First-principles data

Compound, Case, Method, Remark, Result
Mg/Si co-substituted wurtzite AlN with cation-site fractions of 16.7% Mg and 16.7% Si, "zero stress, one Al₃₂Mg₈Si₈N₄₈ special quasirandom structure (SQS)", r2SCAN, the same calculation in r2SCAN+rVV10 missed its lab check, thickness-mode electromechanical coupling coefficient kt² 6.3 %
Ge–Ge oxidation in GeH(GeH₃)(OH)–GeH₃ (Ge cluster model) by CH3CO3H(aq), "1 M etchant, +3 explicit H2O, multi-step oxidation", ωB97M-V/SMD//B3LYP-D4, "this method missed its lab check; probably too high, as this functional overestimates saddles with a long O-O bond; ωB97M-V's barriers for Ge and SiGe are far above those from measured etch rates", Δ‡G at 25 °C (greatest increase from the reactants or any preceding local minimum) 106.2 kJ/mol; common logarithm of the transition-state theory (TST) rate per bond per second in 1 molar etchant at 25 °C -5.8; per-bond log_10(k_TST/L mol⁻¹ s⁻¹) at 25 °C in the dilute limit -5.8